DFT results

PET-OMAD-S (machine-learned potential) run on monoclinic ordered Ta₁.₅Nb₀.₅O₅ in Pm, -1.2% biaxial strain in the (001) plane finished: strain-induced change in total energy = 3.636 meV atom⁻¹, average in-plane stress (σxx + σyy)/2 (tensile > 0) = -2.968 GPa
r2SCAN+D3(BJ) run on monoclinic stannic chloride (SnCl₄) in P2/c, +2.4% biaxial strain in the (001) plane, other dimensions held finished: calculated bandgap = 2.95 eV
HSE06 run on BiSbSeTe₂, ultrathin sheet finished: calculated bandgap = 1.06 eV
r²SCAN run on cubic ruthenium monosilicide (RuSi) in P2₁3, on the lattice of CoSi finished: incompressibility = 590 GPa